Calculated properties

rutile-type TiO2 with 1 Ca and 2 Ta substituted on the Ti sublattice per 8-formula-unit cell, lowest arrangement found, stress-free, space group Cm, the ideal rutile cell's axes a ≤ b, single domain at 0 K and fixed strain by r²SCAN+rVV10 with PBEsol's Born charges and ε∞ (remark: this method missed its lab check; the cell is polar, so this may be a frozen ferroelectric's response; undoped rutile TiO2 comes out much too soft) => average total (electronic + ionic) dielectric constant 95.4, a-axis static dielectric constant 104, b-axis static dielectric constant 104, static dielectric constant along c 78.6